{"compound": "ZnEt2 adsorbed on hydroxylated MgO(111), with 13.1 bridging OH per nm²", "system": "undissociated, 1.09 molecules/nm²", "method": "HSE06-D3//r2SCAN+rVV10", "remark": "not checked against measurements", "adsorption energy (negative if bound) [eV]": -0.89}
{"compound": "monoclinic HfO2", "space_group": "P21/c", "system": "interstitial W, in its lowest form at each charge", "method": "HSE06", "remark": "not checked against measurements", "lowest principal value of the elastic dipole (positive if it expands the crystal) (charge +2, Fermi level at the valence band top) [eV]": 8.8, "middle principal value of the elastic dipole (positive if it expands the crystal) (charge +2, Fermi level at the valence band top) [eV]": 21.8, "highest principal value of the elastic dipole (positive if it expands the crystal) (charge +2, Fermi level at the valence band top) [eV]": 22.8}
{"compound": "polar orthorhombic (Pca21) ZrO2 with Ba on 3.12% of the cation sites and W on 3.12% of the cation sites", "system": "zero external stress, single Zr30BaWO64 SQS cell, lowest-lying free (unconstrained) switching path found, 32-f.u. cell", "method": "PBEsol", "remark": "not checked against measurements", "switching barrier [meV per formula unit]": 16.1}
{"compound": "CoCp2 adsorbed on bare Ta(110)", "system": "undissociated, 0.81 molecules/nm²", "method": "r2SCAN+rVV10", "remark": "partly dissociated, with a bond stretched by over 18%; at best metastable, as a reacted form is lower in r2SCAN+rVV10", "shortest bond from adsorbate Co to surface Ta [Å]": 2.37, "shortest bond from adsorbate C to surface Ta [Å]": 2.12, "shortest bond from adsorbate H to surface Ta [Å]": 2.19, "largest change in Co-C bond length on adsorption [Å]": 2.550, "largest change in C-C bond length on adsorption [Å]": 0.147, "largest change in C-H bond length on adsorption [Å]": 0.043}
{"compound": "amorphous In-Ga-Zn oxide (In:Ga:Zn = 3:2:1)", "system": "O atom (neighbours Ga at 1.84 Å (which has 4 O), Zn at 1.89 Å (5 O), In at 2.00 Å (5 O)), defect-free, quenched sample 1, 1 eV broadening, energy scale calibrated to ZnO's measured peak", "method": "r2SCAN with a full core hole", "remark": "such values missed their lab check; a learned potential made the glass", "onset of the O K-edge absorption (where the cross-section reaches 0.25 Mb) [eV]": 532.27, "centroid of the O K-edge absorption (over 528 to 548 eV) [eV]": 538.79, "peak energy of the O K-edge absorption (1st of 4 peaks) [eV]": 534.5, "peak energy of the O K-edge absorption (2nd of 4 peaks) [eV]": 536.8, "peak energy of the O K-edge absorption (3rd of 4 peaks) [eV]": 542.4, "peak energy of the O K-edge absorption (4th of 4 peaks) [eV]": 544.4}
{"compound": "α-cristobalite SiO2(101) surface with 4.9 single silanol groups/nm²", "system": "reaction O-Pd(acac)* + HCOOH → O-Pd(O2CH)* + Hacac (co-reactant's ligand exchange; following O-H* + Pd(acac)2 → O-Pd(acac)* + Hacac; the grafted Pd is bonded to one O and one OH of the surface), computational cell spanning 1.63 nm^2", "method": "HSE06-D3(BJ)//r2SCAN+rVV10", "remark": "r2SCAN+rVV10 missed its lab check on barriers; other bonds change too", "overall barrier (largest rise from any state to a later one, desorption included) [eV]": 1.96}
{"compound": "BiSbTe3", "space_group": "P2/m", "system": "interstitial Ti, an ordered alloy", "method": "r2SCAN+rVV10 with HSE06 band edges", "remark": "an unsure finite-size correction; a lower state may be missing; spin-orbit coupling matters here, and is left out; less sure for a partly filled d or f shell; this method missed its lab check", "transition level above valence band (+3/+2) [eV]": 0.30, "transition level below conduction band (+3/+2) [eV]": 0.30, "transition level above valence band (+2/0) [eV]": 0.59, "transition level below conduction band (+2/0) [eV]": 0.01}
{"compound": "SiGeSeTe monolayer of the SnS structure type whose top side carries Si and Se and whose bottom side carries Ge and Te", "system": "with no polar displacement, on its own relaxed lattice", "method": "r2SCAN", "remark": "not checked against measurements; the gap closes away from the polar form, so it's sensitive to the k-mesh", "energy relative to the polar form [meV per 4-atom cell]": 253.29}
{"compound": "hafnium zirconate (HfZrO4)", "space_group": "Pc, #7", "system": "Si substitutional on Hf neighboring a W substitutional on Hf (Si_Hf–W_Hf), polar orthorhombic phase, Hf and Zr in alternate (001) planes, charge +1, spin 1/2, about C1 symmetry, nucleus: O with 1 W at 1.87 Å and 2 Zr at 2.09 to 2.16 Å, 1.87 Å from the atom with the most spin", "method": "DD-PBE0 on HSE06 geometries", "isotropic ¹⁷O hyperfine coupling a [MHz]": 3.20, "axial ¹⁷O hyperfine coupling b (A∥ = a + 2b) [MHz]": -3.74, "quadrupole coupling eQVzz/h of ¹⁷O [MHz]": 2.71, "net spin on the atom (in its Voronoi cell) [electrons]": 0.014}
{"compound": "cassiterite (stannic oxide)", "system": "Zn substitutional on Sn (Zn_Sn), charge -1, spin 1/2, about Cs symmetry, nucleus: Sn with 6 O at 2.06 to 2.07 Å, 4.8 Å from the atom with the most spin, mean of 2 alike", "method": "r2SCAN on HSE06 geometries", "remark": "the isotropic part lacks core polarization", "isotropic ¹¹⁹Sn hyperfine coupling a [MHz]": 22.1, "axial ¹¹⁹Sn hyperfine coupling b (A∥ = a + 2b) [MHz]": -0.52}
{"compound": "Ge-centred dangling bond with Si₂Ge back-bonds near the SiO2/Si0.25Ge0.75(001) interface with Si0.25Ge0.75 at its own relaxed lattice constant", "system": "0.9 Å into the Si0.25Ge0.75 from interface 1, total charge 0, reaction: Ge-H + H2O → Ge-OH + H2", "method": "HISS + transition-state theory with a kT/h prefactor", "remark": "one path at one site in one model; the reactants have a lower arrangement; not checked against measurements", "log10 of the zero-point-corrected forward rate per second (at 125 °C)": -13.0, "log10 of the zero-point-corrected forward rate per second (at 400 °C)": -2.2}
{"compound": "C substituting for Si at the coincidence interface of Si-terminated NiSi2(111) with N-terminated TiN(111)", "system": "one solute atom per 0.88 nm², matched at 7:12 surface cells, rotated by 10.9°, TiN strained by -2.8% and -2.8%", "method": "PBEsol", "remark": "not checked against measurements; an idealized interface, with no sites tried inside the TiN; the solute relaxes over 1 Å off that site", "segregation energy from its most stable form, off the lattice sites beside an empty Si site, in bulk NiSi2 (negative if bound) (most stable site) [eV]": -1.52}
{"compound": "Si4O5N2-on-silicon system with (001) substrate orientation", "system": "O atom (bonded to 3 Si at 1.75 to 1.85 Å; 0.1 Å from the defect's centre; 0.3 Å into the amorphous Si4O5N2 from the interface) at an N vacancy (charge +1; 0.4 Å into the amorphous Si4O5N2 from the interface) in a stack", "method": "HSE06 ΔSCF", "remark": "atoms' shifts narrowly missed their lab check; one small model of the interface; atoms move off their sites", "core-level O 1s binding-energy shift (relative to the same atom without the defect) [eV]": 1.93}
{"compound": "Al3Hf", "space_group": "I4/mmm", "system": "free-standing 1.11 nm thick (001) film, D022 structure, 5 atomic layers, both faces Al-terminated, 300 K, current along [010]", "method": "PBEsol + non-self-consistent spin-orbit coupling on rescaled r2SCAN geometries", "remark": "not checked against measurements", "ballistic conductance per width (Fermi level shifted by -0.2 eV) [G₀/nm]": 6.23, "ballistic conductance per width (Fermi level shifted by -0.1 eV) [G₀/nm]": 6.17, "ballistic conductance per width (Fermi level shifted by +0.1 eV) [G₀/nm]": 6.61, "ballistic conductance per width (Fermi level shifted by +0.2 eV) [G₀/nm]": 5.65}
{"compound": "amorphous oxide of In and Zn in the atomic ratio 2:1", "system": "Zn atom (bonded to 4 O; 3.98 Å from the defect) at an O vacancy with one H 3.3 Å away (charge -1; as H on metal; the missing O was bonded to 3 In and 1 Zn; the metals nearest to the vacant site are In at 1.8 Å, In at 1.9 Å, In at 2.0 Å, In at 3.4 Å and In at 3.5 Å)", "method": "r2SCAN", "remark": "not checked against measurements; a learned potential made the glass; metals trap two of the electrons, and in HSE06 such forms are almost never as stable as charge +1; without the cell's charged background, about 0.2 eV higher per unit of positive charge; with the core hole its sign may differ", "initial-state Zn 1s binding-energy shift (relative to its element's mean in the defect-free film) [eV]": 0.17, "initial-state Zn 1s binding-energy shift (relative to the same atom without the defect) [eV]": 0.15}
{"compound": "amorphous form of Ga2O3", "system": "O atom (bonded to 3 Ga at 1.85 to 2.03 Å), quenched sample no. 7, free of defects", "method": "r2SCAN with semicore states", "remark": "such values missed their lab check; a learned potential made the glass", "quadrupole coupling C_Q of ¹⁷O [MHz]": 5.99}
{"compound": "YAG (yttrium aluminum garnet)", "system": "Br substitutional on O (Br_O)", "method": "r2SCAN with HSE06 band edges", "remark": "this method missed its lab check on levels", "zero phonon line (electron capture at charge +2) [eV]": 5.15, "relaxation energy (electron capture at charge +2) [eV]": 1.17, "mean phonon energy (electron capture at charge +2) [meV]": 60, "classical barrier to nonradiative capture (electron capture at charge +2) [eV]": 3.38, "emission width at 300 K (electron capture at charge +2) [eV]": 0.69}
{"compound": "the reaction Rh(EtCp)(CO)2* → Rh(EtCp)(CO)* + CO* on Rh(111) precovered with 10.2 O per nm²", "system": "1.57 nm² cell", "method": "harmonic transition-state theory on optB88-vdW//rev-vdW-DF2", "remark": "the same calculation in rev-vdW-DF2 missed its lab check on clean surfaces' barriers; may be too fast, as any rise to the separated fragments isn't counted", "log10 of the forward rate constant in s⁻¹ (200 °C)": 9.9, "log10 of the forward rate constant in s⁻¹ (300 °C)": 10.4, "log10 of the forward rate constant in s⁻¹ (400 °C)": 10.7, "log10 of the reaction probability per collision from the gas (300 °C, if the layer doesn't block it)": 0.0}
{"compound": "free-standing ZrO2 slab (parent phase: monoclinic P21/c, orientation: (001), cation layers: 6)", "system": "p(2×1), clean surfaces, 1 Al on Zr sites plus 1 H interstitial per 54 Å², dopants one cation layer below the surface", "method": "one-shot HSE06 on r2SCAN+rVV10 orbitals and geometries", "remark": "not checked against measurements; the k-mesh can miss a band edge", "ionisation energy (face near the dopants) [eV]": 8.75, "ionisation energy (far face) [eV]": 8.86, "electron affinity (face near the dopants) [eV]": 3.19, "electron affinity (far face) [eV]": 3.31, "calculated band gap (counting any surface states) [eV]": 5.55}
{"compound": "the reactant complex of the gas-phase oxidative addition Rh(MeCp) + CH4 → RhH(MeCp)(CH3)", "system": "triplet", "method": "ωB97X-D3(BJ)", "entropy at 298 K and 1 bar relative to the separated reactants [J/(mol K)]": -119.6, "Rh-H distance (additional bond between the two reactants) [Å]": 2.07, "Rh-H Mayer bond order (additional bond between the two reactants)": 0.12, "total Hirshfeld charge on the first reactant's atoms [e]": -0.06, "net spin population on the first reactant's atoms": 1.90}
{"compound": "vacancy-compensated Si-doped AlN in the layered hexagonal phase, kept flat, with 6.25% Si and 2.08% vacancies per cation site", "system": "Al44Si3N48 SQS supercell, one configuration, coherent with wurtzite (0001) at -2% biaxial strain", "method": "r2SCAN+rVV10", "volume per cation site [Å³]": 18.23, "c/a ratio": 1.509, "mean in-plane stress (positive if tensile) [GPa]": -45.3}
{"compound": "H diffusion along the bcc Mo Σ3[1-10](112) STGB", "method": "r2SCAN", "remark": "this method missed its lab check", "segregation energy from its most stable site in bulk Mo (negative if bound) [eV]": -0.56}
{"compound": "silicon (100) surface in the 2×1 reconstruction with one fluorine atom at each end of every dimer", "system": "etch step (*Si)2(*SiF)SiF + Cl2(g) → (*Si)2SiClF + *SiClF (Cl2 breaking the Si-Si dimer bond), lateral cell size: 1.18 nm²", "method": "HSE06-D3(BJ)//r2SCAN+rVV10 with a ωB97M-V cluster correction", "remark": "r2SCAN+rVV10 missed its lab check on barriers; a lower path may exist; for an etchant aimed at that atom, though a free one may go elsewhere; the molecule's second half may instead land elsewhere or escape", "reverse barrier [eV]": 4.36}
{"compound": "polar orthorhombic (Pca21) Hf0.75Zr0.25O2 with Ga on 6.25% of the cation sites and compensating vacancies on 1.56% of the O sites", "system": "fully relaxed at zero stress, one Hf23Zr7Ga2O63 special quasirandom structure, uniform switching path that exchanges the polar and spacer layers", "method": "r2SCAN+rVV10", "remark": "not checked against measurements; the band's highest image may be no saddle; another path to the same state is lower", "switching barrier [meV per formula unit]": 80.7}
{"compound": "CH3NCH adsorbed on Al/Cu-terminated η2-CuAl(001) (axes b < c < a)", "method": "optB88-vdW//rev-vdW-DF2", "remark": "the same calculation in rev-vdW-DF2 missed its lab check", "formation energy (against CH4(g), NH3(g) and H2(g)) [eV]": 1.42}
{"compound": "H loss from Co(CH2CHCH2)(CO)3* to give Co(CH2CHCH)(CO)3* and H* on the Si-terminated (111) facet of CoSi2 already carrying 8.1 Cl adatoms per nm²", "system": "periodic surface cell of 1.49 square nanometres", "method": "harmonic transition-state theory on optB88-vdW//rev-vdW-DF2", "remark": "the same calculation in rev-vdW-DF2 missed its lab check on clean surfaces' barriers; the barrier may be too high, as the path starts above the reactants' lowest state; the layer rearranges into a higher form than its reference, and a lower one may exist; may be too fast, as any rise to the separated fragments isn't counted", "log10 of the reaction probability per collision from the gas (300 °C, if the layer doesn't block it)": -16.5}
{"compound": "HfO2 (amorphous) on WSe2 (monolayer)", "system": "O atom (bonded to 2 Hf at 1.94 to 1.97 Å with an angle of 110°; 3.3 Å from the defect's centre; 1.3 Å into the amorphous HfO2 from the interface) at an O vacancy (charge 0; 4.2 Å into the amorphous HfO2 from the interface) in a stack", "method": "PBEsol ΔSCF on HSE06+D3(BJ) geometries", "remark": "atoms' shifts narrowly missed their lab check; one small model of the interface", "core-level O 1s binding-energy shift (relative to the same atom without the defect) [eV]": -0.12, "initial-state part of the O 1s shift (relative to the same atom without the defect) [eV]": -0.07, "final-state (screening) part of the O 1s shift (relative to the same atom without the defect) [eV]": -0.05}
{"compound": "wurtzite Al0.67Sc0.33N(0001) film sandwiched between Ti-terminated TiN(111) electrodes under short-circuit conditions", "system": "8 cation planes thick, ordered alloy with zigzag chains of the rarer cation, rock-salt TiN strained to fit the film, single domain, with Al in place of the metal of the electrode's first plane at its top interface", "method": "TASK on r2SCAN+rVV10 geometries", "remark": "not checked against measurements; the electrode is strained by up to 5.6%; an interface reacted; such voltages were far off in lab checks, mostly with the wrong sign", "built-in voltage (top electron barrier minus bottom, at zero displacement field) [V]": 0.01}
{"compound": "2H-aluminium nitride", "system": "Sr substitutional on Al (Sr_Al), charge +1, spin 1, about Cs symmetry, nucleus: Al with 4 N at 1.87 to 1.90 Å, 4.51 Å from the atom with the most spin, mean of 2 alike", "method": "PBEsol on HSE06 geometries", "remark": "the isotropic part lacks core polarization", "isotropic ²⁷Al hyperfine coupling a [MHz]": 0.18, "axial ²⁷Al hyperfine coupling b (A∥ = a + 2b) [MHz]": 0.94}
{"compound": "single adatom of Sn at a step of type A (square microfacet) on Cu(111)", "method": "PBEsol", "energy at the step's foot relative to the terrace [eV]": -0.895}
{"compound": "cubic SrTiO3 (Pm-3m) doped with Nb on 3.7% of the Ti sites (6.2×10²⁰ cm⁻³)", "system": "periodically repeated neutral dopants, lattice constants fixed at the undoped r2SCAN values, no SOC", "method": "r2SCAN", "remark": "the same calculation in HSE06 missed its lab check; forms that distort the whole host were lower", "optical effective mass (undoped host with as many electrons in rigid bands) [m_e]": 0.714, "unscreened plasma energy (undoped host with as many electrons in rigid bands) [eV]": 1.10}
{"compound": "amorphous oxide of In and Zn in the atomic ratio 1:2", "system": "Zn atom (bonded to 4 O; 2.37 Å from the defect) at interstitial H (charge +1; as a hydroxyl; nearest metals Zn at 2.4 Å, Zn at 2.4 Å, Zn at 2.5 Å, Zn at 2.6 Å and In at 2.6 Å)", "method": "LAK on r2SCAN geometries", "remark": "such values missed their lab check; a learned potential made the glass", "quadrupole coupling C_Q of ⁶⁷Zn [MHz]": 14.4}